Simulation summary

According to CCSD(T)//ωB97X-D3(BJ), ion-pair production in the gas phase (e + SiH2Br2 → SiHBr2⁺ + H⁻ + e) (remark: not checked against measurements) has a thermochemical threshold energy at 0 K of 10.71 eV.
At the LAK on r2SCAN geometries level, a Zn atom (bonded to 4 O at 1.86 to 2.08 Å) in a-InGaZnO4 (cooling rate 3 K/ps) (non-defective cell, melt-quench realization 3) (remark: such values missed their lab check; a learned potential made the glass; the sign means little, as η is near 1) shows a quadrupole coupling C_Q of ⁶⁷Zn of 32.1 MHz.
At the r2SCAN+rVV10 level, Cl adsorbed on clean InP(110), coverage 1.4 nm⁻² (1.47 nm^2 surface supercell) (remark: from a provisional projection) shows a mean ICOHP of the intact back bonds to In before the modification (surface P bonded to 1 Cl of the added atoms) of -4.80 eV and a mean ICOHP of the intact back bonds to In after the modification (surface P bonded to 1 Cl of the added atoms) of -4.10 eV.
According to r2SCAN+rVV10//rev-vdW-DF2, MoOBr2 adsorbed on Si-terminated Mo3Si(110) (remark: the same calculation in rev-vdW-DF2 missed its lab check) has an adsorption energy (negative if bound) of -4.12 eV and a formation energy (against Mo(s), HBr(g), H2O(g) and H2(g)) of -3.33 eV.